Computed values

When a self-supporting film (orientation (110), thickness 3.05 nm) of Nb in Im3̄m (13 monolayers) is calculated with DFT (r2SCAN) (remark: this method missed its lab check on elements' work functions), the electron work function is 4.57 eV. We ran PBEsol on r2SCAN+rVV10 geometries on perovskite SrTiO₃ with 3 Sr replaced by Ba in a supercell of 4 formula units (lowest arrangement found, (001) film clamped to the lattice of SrVO3, space group P4mm, pseudocubic axes a ≤ b) (remark: this method missed its lab check; functionals give different forms of the perovskite cell; for one orientation of the dopants) and found that its clamped-ion permittivity ε_∞,a is 6.04, its ε_∞ along b is 6.04 and its clamped-ion dielectric constant in the c direction is 5.05. We ran PBE0-D3(BJ)//ωB97X-D3(BJ) on the gas-phase dissociative ionization e⁻ + SeO2(OH) → SeO(OH) + O⁺ + 2 e⁻ (remark: not checked against measurements) and found that its E_th (thermochemical, 0 K) is 16.36 eV. We ran LDA on r2SCAN+rVV10 geometries on an m-ZrO₂ (1̄11) slab in vacuum (P21/c, 5 cation layers) (with 1 × (2 N in place of 3 O) per side per cell, in-plane cell area 44 Å²) (remark: not checked against measurements) and found that its γ_surf (mean of both faces, relative to the crystal and free NH3 and H2O at 0 K) is 3.19 J/m2, its E_form referenced to monoclinic P21/c bulk and free molecular NH₃ and H₂O at 0 K is 882.9 meV per cation, its energy of the substituted film plus released H₂O minus that of the bare film plus consumed NH₃, per 3 O replaced by 2 N is 5.246 eV and its magnitude of the vacuum potential step across the slab is 0.00 eV. We ran B3LYP-D4/C-PCM on the first transition state in the aqueous cleavage of the Si-N bond of Si(NH2)2(OH)-NHSiH3 (a cluster model of silicon nitride) by two HF (3 further explicit waters, etchant at 1 mol/L, its parts already together, associative path; at this point: Si-F forms) and found that its Si-N bond distance (bond to the leaving group) is 1.700 Å, its absolute value of the imaginary frequency is 128 cm-1, its Si-F distance (forming bond) is 2.346 Å and its forming bond–leaving group bond angle is 79 degrees. When the dissociation step *CH₃OH → *CH₃ + *OH on the (111) facet of NiSi terminated by both Ni and Si is calculated with harmonic transition-state theory on rev-vdW-DF2 (remark: this method missed its lab check on barriers), the log10 k_fwd (s⁻¹) at 200 °C is 6.0, the log10 k_fwd (s⁻¹) at 300 °C is 7.5, the log10 k_fwd (s⁻¹) at 400 °C is 8.5, the log10 of the reverse reaction rate per site in s⁻¹ at unit coverages and 300 °C is -13.1 and the common logarithm of the reaction probability per molecule striking the surface from the gas at 300 °C is -2.1. When an isolated pair of neutral Rh and Hg atoms (lowest electronic state found, head-on collision, by centre-of-mass energy) is calculated with scalar-relativistic CCSD(T) (remark: not checked against measurements), the r_min(E = 1 eV) is 2.152 Å, the r_min(E = 3 eV) is 2.007 Å, the r_min(E = 10 eV) is 1.777 Å, the r_min(E = 30 eV) is 1.531 Å and the r_min(E = 100 eV) is 1.246 Å. We ran r2SCAN+rVV10 on one Ar atom in organosilicate glass (SiCOH) with CH3/Si = 1 (Si₂₂C₂₂O₃₃H₆₆ model) (guest at the saddle point, in the migration bottleneck of one glass model, centred 1.87 Å from the nearest atom before gas insertion, tightest contact Ar to H 2.63 Å) (remark: the glass is a bond-switching model) and found that its highest harmonic normal-mode frequency of the gas species with the glass network fixed is 130 cm-1 and its rigid-host harmonic frequency ω of guest mode 2 (in descending order of frequency) is 60 cm-1.